GeSe (germanium monoselenide), atomically thin sheet, +3% biaxial strain in its plane by HSE06@PBE => ionisation energy 5.24 eV
CrPS4, sheet, +1% biaxial strain in its plane by DFT-PBEsol => ionisation energy 5.71 eV
ZrPtSe2Te2, sheet by HSE06@PBE (remark: doubtful) => ionisation energy 5.04 eV
PbZnTe2, atomically thin sheet, +1% biaxial strain in its plane by PBE0@PBE => ionisation energy 6.14 eV
W2S3Se, atomically thin sheet, on the lattice of Ti2S3Se by DFT-HSE06 (remark: doubtful) => ionisation energy 5.55 eV
HfW2S3Se3, atomically thin sheet, +1.5% biaxial strain in its plane by HSE06@PBE => ionisation energy 5.87 eV
YInTe2Cl2, atomically thin sheet by DFT-HSE06 (remark: doubtful) => ionisation energy 6.28 eV
CdZnCl4, atomically thin sheet, +3% biaxial strain in its plane by DFT-r2SCAN => ionisation energy 8.38 eV
SnBiSbSe4, atomically thin sheet by DFT-PBE (remark: doubtful) => ionisation energy 5.61 eV
WMoS3Se, atomically thin sheet by HSE03 (remark: doubtful) => ionisation energy 6.17 eV
Hf2ZrSe6, atomically thin sheet by PBE0@PBE => ionisation energy 6.24 eV
BiSbSeTe2, atomically thin sheet, +3.2% uniaxial strain in its plane, at right angles to a shortest lattice vector by HSE06@PBE (remark: doubtful) => ionisation energy 5.56 eV